We ran DFT-r2SCAN on the (110) facet of MnPd$_{4}$Al$_{5}$ [P4/mmm] (6.4 Å thin film) and found that its density of states within about 0.2 eV of the Fermi energy is 0.452 states/eV per atom, its near-E$_{F}$ spin polarization is -11.14 % and its highest spin moment of any atom is 3.987 Bohr magnetons.
When VCu2 [I4/mmm] is calculated with DFT-HSE06, the density of states within about 0.2 eV of the Fermi energy is 0.618 states/eV per atom and the average band velocity magnitude at E$_{F}$ is 5.289 10⁵ m/s.
We ran DFT-HSE06 on HfPtNiZn [I$\bar{4}$m2] and found that its density of states within about 0.2 eV of the Fermi energy is 0.210 states/eV per atom and its average band velocity magnitude at E$_{F}$ is 2.637 10⁵ m/s.
When FeCu$_{2}$Al$_{4}$ [R$\bar{3}$m] is calculated with PBEsol+SOC, the density of states within about 0.2 eV of the Fermi energy is 0.349 states/eV per atom.
We ran TASK on TaFe2Pt [I-4m2] and found that its density of states within about 0.2 eV of the Fermi energy is 0.600 states/eV per atom, its average band velocity magnitude at E$_{F}$ is 3.694 10⁵ m/s, its near-E$_{F}$ spin polarization is -53.46 % and its highest spin moment of any atom is 2.666 Bohr magnetons.
We ran DFT (LDA) on the (100) surface of BaZn2AlGe [I4mm] (8.9 Å film) and found that its density of states within about 0.2 eV of the Fermi energy is 0.467 states/eV per atom.
When V$_{5}$Si [Cmmm] is calculated with DFT-PBEsol, the density of states within about 0.2 eV of the Fermi energy is 0.957 states/eV per atom.
When a (100) thin film of Lu$_{2}$Ni$_{2}$In (around 7 angstroms thick, outermost lutetium swapped out for lanthanum) is calculated with BEEF-vdW, the density of states within about 0.2 eV of the Fermi energy is 0.682 states/eV per atom.
We ran DFT-HSE06 on the (11$\bar{2}$0) facet of Ti$_{4}$SnBiN$_{2}$ [P$\bar{6}$m2] (4.8 Å thin film) (remark: doubtful: the k-mesh, or the interpolation on it, may be too coarse) and found that its density of states within about 0.2 eV of the Fermi energy is 0.379 states/eV per atom.
When the (100) facet of Ni$_{3}$CuAl$_{2}$ [Cmmm] (5.2 Å thin film) is calculated with DFT-PBEsol, the density of states within about 0.2 eV of the Fermi energy is 0.736 states/eV per atom.
We ran DFT-PBEsol on the (100) facet of W$_{5}$Mo$_{4}$ [C2/m] (4.7 Å thin film) and found that its density of states within about 0.2 eV of the Fermi energy is 1.297 states/eV per atom.
When the (11$\bar{2}$0) facet of Sc$_{3}$Sb$_{2}$S [P$\bar{3}$m1] (5.9 Å thin film) is calculated with DFT-r2SCAN, the density of states within about 0.2 eV of the Fermi energy is 0.456 states/eV per atom.